PBE+U gives CuMnV₂O₆ (space group R3) a lattice constant a of 5.105 Å and a lattice constant c of 14.55 Å.